Calculated properties

* tetragonal Sr3BN3 (P4/mmm): PBEsol frequency of the lowest Γ-point optical mode (negative values denote imaginary frequencies) 69.69 cm⁻¹, lattice thermal conductivity (κxx + κyy + κzz)/3 at room temperature 4.612 W/mK, in-plane (⊥ c) lattice thermal conductivity at room temperature 5.360 W/mK, orientation-averaged phonon thermal conductivity at room temperature for isotopically pure material 4.628 W/mK
* monoclinic Tl3TeCl (C2/m): r2SCAN+rVV10 frequency of the lowest Γ-point optical mode (negative values denote imaginary frequencies) 14.04 cm⁻¹
* Rb6H4IBr (C2/m): r2SCAN frequency of the lowest Γ-point optical mode (negative values denote imaginary frequencies) 33.10 cm⁻¹, mean electronic dielectric constant ε∞ 2.631, n_avg (long-wavelength limit, mean over directions) 1.622
* orthorhombic Zn4SSe2Te (Pmm2): r2SCAN frequency of the lowest Γ-point optical mode (negative values denote imaginary frequencies) 53.54 cm⁻¹
* tetragonal RuNiCuAl3 (P4mm): HSE06 frequency of the lowest Γ-point optical mode (negative values denote imaginary frequencies) 121.0 cm⁻¹
* beta-TiCu3, -2% uniaxial strain along [010]: r2SCAN frequency of the lowest Γ-point optical mode (negative values denote imaginary frequencies) 113.6 cm⁻¹
* monoclinic K2Ag2ThS4 (C2/m), -0.8% uniaxial strain along [100]: r2SCAN frequency of the lowest Γ-point optical mode (negative values denote imaginary frequencies) 57.27 cm⁻¹
* trigonal Pt3Au2 (P-3m1), +3% biaxial strain in the (11-20) plane: PET-OMAD-S (machine-learned potential) frequency of the lowest Γ-point optical mode (negative values denote imaginary frequencies) 12.57 cm⁻¹